First-principles data

1. Nb6 cluster adsorbed on the bare TiN(111) surface with Ti termination, lowest heaped or upright form: DFT (PBEsol) (remark: the slab's magnetism may be an artefact) minimum Nb–Nb distance within the cluster 2.40 Å, shortest distance to a surface Ti atom 2.42 Å, Q_Bader of the cluster -1.94 e, net spin magnetization of the cluster by Hirshfeld partitioning 0.0 Bohr magnetons, cluster–substrate binding energy excluding the relaxation of the detached cluster (positive = bound) 18.53 eV